DFT results

HSE06 (partly with r2SCAN force constants) + T-matrix and Boltzmann transport predicts that iron substituting for gallium (Fe(Ga)) in monoclinic gallium(III) oxide (octahedral Ga site, charge state +1, 2 unpaired electrons, no free-carrier scattering, 1×10²⁰ cm⁻³) (remark: the same calculation in r2SCAN missed its lab check on dopants that give free carriers; the defect's scattering is probably a little low; leaves out scattering by the defect's spin or reorientation; the change in the bonds probably reaches beyond the atoms calculated; the longest shear waves are probably too slow) has a mean inverse phonon lifetime at 1 THz from defect-induced force-constant changes alone of 0.069 ns⁻¹.